{"compound": "BaSr₄SnS₆", "space_group": "C2/m", "method": "DFT-PBEsol", "energy relative to the composition-weighted average of Ba₅SnS₆ and Sr₅SnS₆ in their C2/m forms [meV per atom]": 6.744}